* A-La₂O₃, Hᵢ-Ge_La associate, charge +1, spin 1/2, about Cs symmetry, nucleus: O with 1 Ge at 1.88 Å and 3 La at 2.52 to 2.60 Å, 1.88 Å from the atom with the most spin: r2SCAN on HSE06 geometries (remark: this charge is never the stable one) ¹⁷O nuclear quadrupole coupling e²Qq/h -4.75 MHz, spin density integrated over the atom's Voronoi cell 0.121 electrons
* amorphous In-Ga-Zn oxide (In:Ga:Zn = 2:1:3), O atom (bonded to 1 In and 3 Zn; 2.90 Å from the defect) at two interstitial H from a split H2 (charge 0; as one H on metal and a hydroxyl; the metals nearest to either H are Zn at 1.7 Å, Zn at 1.8 Å, Zn at 2.2 Å, In at 2.6 Å and In at 2.8 Å): HSE06 on r2SCAN geometries (remark: such values missed their lab check; a learned potential made the glass) ¹⁷O quadrupole coupling constant (C_Q) -1.54 MHz